1. the gas-phase dissociation TaOCl3 → TaOCl2 + Cl: PBE0-D3(BJ)//ωB97X-D3(BJ) (remark: not checked against measurements) ΔE_diss(0 K) 4.85 eV
2. vapor-phase ligand metathesis of SiH3N(CH3)2 with AlCl3 giving SiH2ClN(CH3)2 and AlHCl2: ωB97X-D3(BJ) S(products) − S(reactants) at 298 K and 1 bar 1.3 J/(mol K), ZPE correction to ΔH_rxn -0.7 kJ mol⁻¹
3. NiCl2(10-14), reaction Ni(N2H4)* + N2H4(g) → Ni(N2H4)2* at a top Ni atom (originally bonded to 5 Cl), 1.44 nm² cell: ωB97M-V//r2SCAN+rVV10 (remark: not checked against measurements) reaction energy ΔE for taking up the ligand -1.72 eV
4. Ruddlesden-Popper phase Sr5Ti4O13, (001) film at +2% biaxial strain, space group Cmc21, the ideal Ruddlesden-Popper cell's axes a ≤ b: PBEsol on r2SCAN+rVV10 geometries (remark: this method missed its lab check) optical dielectric constant along the a axis 5.49, clamped-ion permittivity along the b axis 5.49, optical-frequency dielectric constant for E ∥ c 5.58
5. amorphous In2O3, In atom (bonded to 5 O; 3.12 Å from the defect) at interstitial H (charge -1; as H on metal; nearest metals In at 1.8 Å, In at 2.0 Å, In at 3.1 Å, In at 3.4 Å and In at 3.4 Å): HSE06 on r2SCAN geometries (remark: such values missed their lab check, which had only other elements; a learned potential made the glass; usually not the lowest form at this charge; includes a lasting rearrangement of the glass) ¹¹⁵In quadrupolar coupling constant C_Q 248 MHz
6. bare Cu(111), reaction CoCp2 → C10H9Co* + H* (by C-H scission; CoCp2 = bis(cyclopentadienyl)cobalt) at a full inhibitor layer of acetylacetone (enol) (bound by Hacac → C5H7O2* + ½ H2; 2.7 per nm²), less one molecule per cell,, 1.48 nm² cell: rev-vdW-DF2//r2SCAN+rVV10 (remark: not checked against measurements; the inhibitors move aside, over an unknown barrier) transition-state energy relative to the separated reactants 0.22 eV, activation barrier from the adsorbed state 1.26 eV, ΔETS, inhibited minus uninhibited surface, each at its best site 0.22 eV, reaction energy with the products still adsorbed, referenced to the separated reactants -0.62 eV
7. HfO2 on SiO2/Si(001), Si atom (bonded to 1 H at 1.55 Å, 2 O at 1.71 to 1.73 Å and 2 Si at 2.36 to 2.43 Å; bonded to the added H; 0.3 Å into the Si from the Si/SiO2 interface at the channel's upper face) at interstitial H (charge -1; 0.4 Å into the Si from the Si/SiO2 interface at the channel's upper face) in a stack: PBEsol ΔSCF on HSE06 geometries (remark: atoms' shifts narrowly missed their lab check; one small model of the interface; the frozen core made Si's shifts 12% too large in test molecules) XPS binding-energy shift of Si 2p from the same atom's defect-free value -1.03 eV, Si 2p core-level shift in the initial-state approximation, with respect to the same atom in the absence of the defect -0.97 eV, core-hole screening contribution to the Si 2p shift with respect to the same atom in the absence of the defect -0.06 eV
8. TiC (space group Fm-3m), Ru migration by the vacancy mechanism, on Ti's site, paired with a vacancy of Ti: HSE06 on r2SCAN geometries (remark: not checked against measurements; an upper bound; a lower path may be missing; a hybrid on so coarse a k-mesh is unreliable in a metal; activation energies built on it missed their lab check) 3D migration barrier 5.64 eV
9. 2H-MoSe2 (space group P63/mmc), interstitial Si: DD-RSH-CAM (remark: a lower state may be missing; this method missed its lab check) q_max (stable charge states) 2 e
10. gaseous ScMe2, name: dimethylscandium: binary-encounter-Bethe (BEB) theory on Hartree-Fock orbitals with an ωB97M-V threshold (remark: not checked against measurements; Hartree-Fock's electronic state may differ from DFT's) peak electron-impact total ionization cross section (TICS) 11.0 Å², electron ionization (EI) cross-section peak energy 64 eV
11. anatase phase of TiO2, I41/amd, cell relaxed at zero pressure, axes as in ideal anatase with a ≤ b: DFT-PBEsol (remark: the same calculation in PBEsol on the r2SCAN+rVV10 structure missed its lab check) optical dielectric constant along the a axis 6.86, clamped-ion permittivity along the b axis 6.86, optical-frequency dielectric constant for E ∥ c 6.27
12. the reaction Mo(NH)Cl3* → MoCl3* + NH* on Mo/N-terminated β-Mo2N(001): harmonic transition-state theory on rev-vdW-DF2 (remark: this method missed its lab check on barriers; a much lower path may exist) log10 of the site-normalized backward rate constant in s⁻¹ at unit coverages, 300 °C 3.9
13. SiH2I_ads → SiHI_ads + H_ads step on the Ru/Si-terminated surface of CsCl-type RuSi(110): optB88-vdW//rev-vdW-DF2 (remark: the same calculation in rev-vdW-DF2 missed its lab check) activation energy (Ea) relative to the adsorbed reactant state 0.88 eV
14. N on O's site in amorphous In-Ga-Zn oxide (In:Ga:Zn = 2:1:3), charge +1, as N bonded to an O, with O bonded to Zn at 2.02 Å, Zn at 2.06 Å, In at 2.43 Å, and N bonded to Ga at 1.98 Å, In at 2.20 Å, In at 2.24 Å: DFT-r2SCAN (remark: a learned potential made the glass) O-N bond length 1.542 angstrom, largest harmonic vibrational wavenumber with only the defect atoms free to move 738 cm⁻¹, Bader charge of that O -0.91 e, Bader charge of that N -0.89 e
15. a-HfO2 slab with 6.7 surface OH per nm², butanethiol adsorbed, supercell area of 1.19 nm²: transition-state theory on r2SCAN+rVV10 (remark: not checked against measurements; one patch of a glass that a learned potential made) Arrhenius activation energy of molecular desorption at 250 °C 0.99 eV, log10(A_des / s⁻¹) for molecular desorption at 250 °C 17.9, decadic logarithm of the molecular desorption rate constant in s⁻¹ at 150 °C 6.0, decadic logarithm of the molecular desorption rate constant in s⁻¹ at 250 °C 8.3, decadic logarithm of the molecular desorption rate constant in s⁻¹ at 350 °C 9.8, decadic logarithm of the molecular desorption rate constant in s⁻¹ at 450 °C 10.9
16. amorphous Ga2O3, Ga atom (neighbours O at 1.90, 1.92, 1.95 and 2.02 Å; nearest metal Ga at 2.69 Å; 1.82 Å from the defect) with the most spin in its sphere at an O vacancy holding one H (charge 0; as H on metal; the missing O was bonded to 3 Ga; nearest metals Ga at 1.8 Å, Ga at 2.0 Å, Ga at 2.1 Å, Ga at 3.2 Å and Ga at 3.4 Å): HSE06 on r2SCAN geometries (remark: a learned potential made the glass; this form is never the stable one in HSE06) spin-up minus spin-down s-electron count in the atomic PAW sphere 0.107 electrons, p-electron spin moment of the atom within its PAW sphere 0.098 electrons, atomic d spin population ρd within the PAW radius 0.013 electrons
17. Si(110), with one H on each top Si atom, etch step (*Si)(*SiH)2Si(OH) + H2O(g) → (*Si)(*SiH)Si(OH)2 + *SiH2 (H2O breaking the Si-Si chain bond), 1.25 nm² cell: HSE06-D3(BJ)//r2SCAN+rVV10 with a ωB97M-V cluster correction (remark: r2SCAN+rVV10 missed its lab check on barriers) activation energy from the adsorbed state 2.39 eV, transition-state energy relative to the separated reactants 2.06 eV, reverse activation barrier 1.87 eV
18. Ni-Al compound NiAl (space group Pm-3m), free-standing 1.07 nm thick (111) film, 13 atomic layers thick, Al-terminated top and bottom, top side covered with 7.1 ordered N adatoms per nm², current in the [1-21] direction at 300 K: DFT-r2SCAN (remark: not checked against measurements) ballistic conductance per unit width for a Fermi level shift of -0.2 eV 9.31 G₀/nm, ballistic conductance per unit width for a Fermi level shift of -0.1 eV 9.24 G₀/nm, ballistic conductance per unit width for a Fermi level shift of +0.1 eV 7.95 G₀/nm, ballistic conductance per unit width for a Fermi level shift of +0.2 eV 7.41 G₀/nm
19. fluorite-type CoSi2 (space group Fm-3m), r2SCAN structure: r2SCAN + Boltzmann transport with a constant mean free path (remark: this method missed its lab check) ordinary low-field Hall coefficient RH at 295 K (negative for electrons) 2.23 ×10⁻¹⁰ m³/C
20. reaction Al(CH3)2(Cp)* → Al(CH3)(Cp)* + CH3* on Al-terminated Al3Ti(110): harmonic transition-state theory on rev-vdW-DF2 (remark: this method missed its lab check on barriers; no saddle was found on the path; a reactant or product has no intact minimum) log10 of the site-normalized backward rate constant in s⁻¹ at unit coverages, 300 °C 11.1
21. amorphous 1:1:4 indium-gallium-zinc oxide, Ga atom (bonded to 5 O; 3.89 Å from the defect) at an O vacancy holding one H (charge -1; as H on metal; the missing O was bonded to 1 In and 3 Zn; nearest metals Ga at 1.5 Å, In at 1.8 Å, Zn at 2.5 Å, Zn at 2.6 Å and Zn at 3.3 Å): DFT-r2SCAN (remark: not checked against measurements; a learned potential made the glass; metals trap two of the electrons, and in HSE06 such forms are almost never as stable as charge +1; without the cell's charged background, about 0.2 eV higher per unit of positive charge; with the core hole its sign may differ) initial-state chemical shift of the Ga 1s binding energy from its mean in the defect-free film -0.36 eV, initial-state chemical shift of the Ga 1s XPS binding energy from the same atom's defect-free value -0.04 eV
22. pristine (100) surface of TiN, reaction Ru(EtCp)2 → C14H17Ru* + H* (by C-H scission, on the surface's metal atoms; Ru(EtCp)2 = bis(ethylcyclopentadienyl)ruthenium) at a full inhibitor layer of 1,3-dimethylimidazol-2-ylidene (bound by IMe → C5H7N2* + ½ H2; 3.4 per nm²), in-plane cell area 1.78 nm², pressure of the gas 10 Pa: transition-state theory on optB88-vdW//r2SCAN+rVV10 (remark: not checked against measurements; with estimated vibrations) decadic logarithm of the reaction probability per incident molecule at 250 °C -15.1
23. InGaZnO4 (amorphous, low density, 4.75 g/cm³), O atom (bonded to 1 In and 2 Ga at 1.86 to 2.28 Å), pristine, quenched model 2: HSE06 on r2SCAN geometries (remark: such values missed their lab check; a learned potential made the glass) ¹⁷O quadrupolar coupling constant C_Q 6.53 MHz
24. reaction Sc(Me-amd)3(g) + 3 AlH3(N(CH3)3)(g) → Al3Sc(s) + 3 N(CH3)3(g) + 3 CH3CHNCH3(g) + 3 HCN(g) + 6 H2(g), Me-amd: N,N'-dimethylacetamidinate: r2SCAN+rVV10//rev-vdW-DF2 (remark: this method missed its lab check, putting depositions too far uphill) E_elec(products) − E_elec(reactants) 9.01 eV, Gibbs free energy of reaction at 200 °C and 1 bar partial pressure of each gas 1.03 eV, Gibbs free energy of reaction at 300 °C and 1 bar partial pressure of each gas -0.44 eV, Gibbs free energy of reaction at 400 °C and 1 bar partial pressure of each gas -1.90 eV
25. the gas-phase dissociative electron attachment e⁻ + Hdmamp → CH2NMe2 + (CH3)2COH⁻, parent molecule: 1-dimethylamino-2-methyl-2-propanol: PBE0-D3(BJ)//ωB97X-D3(BJ) (remark: not checked against measurements) thermodynamic threshold (T = 0 K) 3.22 eV
26. α-quartz SiO2(0001) with 9.7 geminal silanols per nm², then modified (added HF: 0.7 per nm²), recoil ejection of F from the surface, PKA: F with 1 F–Si bond to the surface, depth from topmost atom: 2.44 Å, direction: outward normal, cell: 1.44 nm², temperature: 0 K: RPBE on r2SCAN geometries (remark: not checked against measurements) unrelaxed binding energy of F (cost of removal as a neutral atom, all atoms fixed) 6.67 eV
27. lutetium copper germanide (Lu3Cu4Ge4) (space group Immm), r²SCAN geometry, a < b < c setting: r2SCAN+SOC + Boltzmann transport with a constant mean free path (remark: the same calculation in r2SCAN missed its lab check; a component's sign depends on the scattering that is assumed; so anisotropic that a polycrystal's value can lie far from the mean) weak-field ordinary Hall coefficient at 295 K with the magnetic field along the a axis 5.10 ×10⁻¹⁰ m³/C, ordinary Hall coefficient for B ∥ b and ωcτ ≪ 1 at 295 K (RH < 0 for electrons) 4.94 ×10⁻¹⁰ m³/C, ordinary Hall resistivity per unit field ρH/B at 295 K for weak B along c (negative for electron-like conduction) 10.7 ×10⁻¹⁰ m³/C, 295 K ordinary Hall coeff. (low field, avg. over directions, − for electrons, + for holes) 6.90 ×10⁻¹⁰ m³/C
28. delta-Pd2Al3 (space group P-3m1), r²SCAN geometry: DFT-PBEsol G/A (ballistic) across (0001) 0.453 ×10¹⁵ S/m², G/A (ballistic) across (10-10) 0.566 ×10¹⁵ S/m², G/A (ballistic) across (11-20) 0.556 ×10¹⁵ S/m², G/A (ballistic) across (10-11) 0.540 ×10¹⁵ S/m²
29. bare Co(0001) slab, reaction HfCp(NMe2)3 → Hf(NMe2)3* + C5H5* (HfCp(NMe2)3 = (cyclopentadienyl)tris(dimethylamido)hafnium), supercell area of 0.84 nm²: RPBE//r2SCAN+rVV10 (remark: r2SCAN+rVV10 missed its lab check on barriers; from a constrained structure, not a true saddle) transition-state energy relative to the separated reactants 1.03 eV
30. bare W(110) slab, MoCl5 adsorbed on a full inhibitor layer of 1-hexyne (bound by BuCCH → C6H9* + ½ H2; 5.4 per nm²), less one molecule per cell,, in-plane cell area 1.48 nm², pressure of the gas 10 Pa: transition-state theory on r2SCAN+rVV10 (remark: not checked against measurements; the adsorbed precursor is ionized, so this holds only at about one per cell; with estimated vibrations) log10 of the equilibrium site occupancy (fraction of sites) by the intact molecule at 400 °C, neglecting reactions -3.9
31. gas-phase dissociation Mo(C4H6)⁻ → Mo⁻ + 1,3-C4H6, ligand: butadiene: ωB97M-V//ωB97X-D3(BJ) (remark: not checked against measurements; a ground state's spin is unsure) dissociation energy D_0 1.15 eV
32. AlH3⁺ + H2O + 2e⁻ channel in electron ionization of gas-phase AlH3(OH2): B2GP-PLYP-D3(BJ)//ωB97X-D3(BJ) (remark: not checked against measurements) thermodynamic threshold (T = 0 K) 11.05 eV